First-principles data

Compound	Symmetry	System	Functional	Remark	Result
monoclinic HfO2	-	pair made of a silicon atom occupying a hafnium lattice site and a nitrogen interstitial (Si(Hf)–N(i)), charge 0, spin 1/2, about C1 symmetry, nucleus: O with 1 Si at 1.68 Å and 2 Hf at 2.14 to 2.20 Å, 2.68 Å from the atom with the most spin	DD-PBE0 on HSE06 geometries	this charge is never the stable one	¹⁷O hyperfine coupling (A_xx + A_yy + A_zz)/3 -4.21 MHz; electron–nuclear dipolar coupling constant T for ¹⁷O (A∥ = A_iso + 2T) -2.37 MHz; ¹⁷O quadrupolar coupling constant C_Q -3.71 MHz; Voronoi atomic spin population ρ 0.013 electrons
W	Im-3m	in tension along [110], other stresses relaxed	r²SCAN	past the first instability in r2SCAN	transverse strain ε_[001] under an applied tensile strain of 22.5% -4.3 %; transverse strain ε_[001] under an applied tensile strain of 25% -4.9 %; transverse strain ε_[001] under an applied tensile strain of 27.5% -5.4 %; transverse strain ε_[001] under an applied tensile strain of 30% -6.0 %; transverse strain ε_[001] under an applied tensile strain of 32.5% -6.4 %; transverse strain ε_[001] under an applied tensile strain of 35% -7.0 %
SiO2(101) surface in the α-cristobalite phase with a silanol number of 4.9 OH/nm² (single silanols)	-	etch step (*O)SnF3 + HF(g) + H2O(g) → *OH + H2O(g) + SnF4(g) (HF breaking the last Sn-O back bond, with H2O as the proton's relay; once the site has reacted with 2 HF; Sn in place of the reacting Si atom; the site also has a dative bond to *OH), 1.63 nm² cell	r²SCAN+rVV10	this method missed its lab check on barriers; a barrierless path may exist; a higher saddle may lie on the way; a lower adsorbed state, with the proton already passed, may exist; a proton is already shared or passed in the adsorbed state; the saddle covers only a later part of the step	activation energy E_a with respect to the adsorbed reactant state 1.03 eV
dissociative electron attachment to gas-phase HOCH2CH2OH forming OH⁻ and CH2CH2OH	-	parent molecule: ethylene glycol	r²SCAN-D4//ωB97X-D3(BJ)	not checked against measurements	thermodynamic threshold energy at 0 K 2.15 eV
otherwise H-covered Si(001)-2×1 with rebonded SB steps	-	reaction Sb(CH3)3(g) → Sb(CH3)2* + CH3* (dissociative adsorption) at two neighbouring rebonded atoms at a step's foot (bare Si and bare Si), 4.73 nm² cell	HSE06-D3(BJ)//r²SCAN+rVV10	not checked against measurements	reactant adsorption energy (negative if bound) -1.78 eV; energy change on going from the separated reactants to the product -3.34 eV
amorphous In-Ga-Zn-O (In:Ga:Zn = 5:1:6)	-	Zn atom (bonded to 4 O; to 5 O without the defect; 2.26 Å from the defect) at interstitial H (charge +1; as a hydroxyl; nearest metals Zn at 2.3 Å, Zn at 2.5 Å, In at 2.5 Å, In at 2.7 Å and In at 2.9 Å)	HSE06 on r²SCAN geometries	such values missed their lab check; a learned potential made the glass; the sign means little, as η is near 1	⁶⁷Zn NMR quadrupolar coupling parameter C_Q -14.1 MHz
4H-SiC	-	pair made of a chlorine atom occupying a carbon lattice site and a hydrogen interstitial (Cl(C)–H(i)), 4H polytype, charge +1, spin 1/2, on the quasi-cubic site of C, about C1 symmetry, nucleus: Si with 4 C at 1.89 to 1.90 Å and 1 Si at 2.61 Å, 2.61 Å from the atom with the most spin	r²SCAN on HSE06 geometries	the isotropic part lacks core polarization	isotropic ²⁹Si hyperfine parameter A_iso -24.2 MHz; anisotropic HF interaction constant b for ²⁹Si (defined by A∥ = a + 2b) -2.18 MHz
cyclo[C(CC)CCCCHCH]* → CCHCHC(CC)CC* on Ru(10-11)	-	-	harmonic transition-state theory on optB88-vdW//rev-vdW-DF2	the same calculation in rev-vdW-DF2 missed its lab check on barriers	base-10 logarithm of the forward reaction rate constant in s⁻¹ at 200 °C 4.9; base-10 logarithm of the forward reaction rate constant in s⁻¹ at 300 °C 6.3; base-10 logarithm of the forward reaction rate constant in s⁻¹ at 400 °C 7.4; log10(k_rev/s⁻¹) at 300 °C -0.3
clean (0001) surface of ruthenium in comparison with amorphous SiO2 bearing 4.1 OH per square nanometer	-	initial uptake of (2,4-dimethylpentadienyl)(ethylcyclopentadienyl)ruthenium after the inhibitor butanal (100 Pa; a full layer wherever it stays), precursor at 10 Pa	transition-state theory on rev-vdW-DF2//r²SCAN+rVV10 (no better than guessing on published processes)	this method missed its lab check on sticking probabilities; first steps on ideal surfaces, not a film's selectivity; one patch of a glass that a learned potential made; the slab has a lower form; this approach missed its lab check on selectivity; uptake on Ru(0001) may be too high; uptake on SiO2 is rough	log10 of the uptake rate ratio of Ru(0001) to SiO2 at 250 °C -3.7; log10 of the uptake rate ratio of Ru(0001) to SiO2 at 350 °C -4.1
Cu(111) (clean surface)	-	reaction aniline → C6H6N* + H* (by C-H scission), 0.88 nm² cell, gas at 10 Pa	transition-state theory on rev-vdW-DF2//r²SCAN+rVV10	this method missed its lab check on sticking probabilities; with estimated vibrations	log10[k(250 °C)/s⁻¹] for the adsorbed precursor state reacting -0.1
Mo(110) (clean surface)	-	reaction SiMe3Cl → C3H8ClSi* + H* (by C-H scission; SiMe3Cl = chlorotrimethylsilane), 1.12 nm² cell	RPBE//r²SCAN+rVV10	r2SCAN+rVV10 missed its lab check on barriers	reaction barrier from the adsorbed state 0.94 eV; transition-state level, with the zero of energy at the separated reactants 1.14 eV
single adatom of Ge on a one-layer-thick MoS2 sheet	-	-	GGA-PBEsol	not checked against measurements; functionals disagree on its spin	adsorption energy referenced to the isolated gas-phase atom (negative if bound) -1.444 eV
amorphous InGaZnO4 of low density (4.75 g/cm³)	-	In atom (bonded to 5 O; 3.77 Å from the defect) at an O vacancy (charge +2; the missing O was bonded to 1 In, 1 Ga and 1 Zn; nearest metals In at 2.4 Å, Zn at 2.5 Å, Ga at 3.0 Å, Ga at 3.4 Å and Zn at 3.8 Å)	HSE06 on r²SCAN geometries	such values missed their lab check, which had only other elements; a learned potential made the glass; includes a lasting rearrangement of the glass	C_Q(¹¹⁵In) 354 MHz
interstitial H near the Si(001)/Si4O5N2 interface	-	0.9 Å into the Si from interface 2, bonded to 1 N at charge +1, bonded to 1 Si at charge -1	TASK	one site in one model; shallow levels aren't counted; its depth differs with its charge	most stable defect charge state with the Fermi energy at the top of the silicon valence band 1 e; equilibrium charge state at E_F = E_C in Si -1 e
ZB GaAs	-	rhenium atom occupying a gallium lattice site (Re(Ga))	DD-RSH-CAM	spin-orbit coupling matters here, and is left out; less sure for a partly filled d or f shell	(+/0) charge transition level above the VBM 0.28 eV; (+/0) charge transition level below the CBM 1.29 eV
NiSi(010) (clean surface, Pnma indexing, b = shortest axis)	-	intact adsorbed SiH2I2, coverage 0.89 per nm²	r²SCAN on r²SCAN+rVV10 geometries	the thin slab distorts; the surface is metastable, as it has a lower form; partly dissociated, with a bond stretched by over 18%; at best metastable, as a reacted form is lower	Φ (with adsorbate) 4.52 eV